Simulation summary

Within rev-vdW-DF2, N2 O1 Sr1 W1 [Amm2] is found to have a formation enthalpy of -1.52 eV per atom.